Calculations on Hf5 In2 (C2/m, #12) with HSE12s yield a computed Eg of 0.00 eV.

Calculations on Al5 As2 Ga1 N1 P3 (Pm, #6) with DFT (r2SCAN) yield a computed Eg of 0.55 eV.